Compound, Symmetry, System, Theory, Remark, Formation energy with Fermi level in mid gap [eV], Most stable charge with Fermi level in mid gap [e], Formation energy with Fermi level at valence band top (charge +1) [eV], Formation energy with Fermi level at valence band top (charge 0) [eV], Formation energy with Fermi level at valence band top (charge -1) [eV]
cubic ordered Mg0.25Zn0.75Se, P-43m, "Na incorporated on the Zn sublattice, ordered compound, μi set to the pure elements", DFT-HSE06, a lower state may be missing; not checked against measurements, 0.57, -1, 1.67, 1.69, 1.89